{"formula": "AuAgIn2", "sg": "P3m1", "case": "at 4 GPa", "xc": "PBEsol", "calculated energy band gap [eV]": 0.00}
{"formula": "In7GaTe3Se5", "sg": "P3m1", "case": "-1.5% isotropic strain within the (0001) plane", "xc": "HSE06+D3", "cell length a [angstrom]": 4.043, "unit-cell parameter c [angstrom]": 35.30, "crystal density [g/cm^3]": 5.488, "mean NN distance [angstrom]": 2.681, "min. Ga–1NN distance [angstrom]": 2.554, "distance from gallium to the furthest atom in its first coordination sphere [angstrom]": 2.630}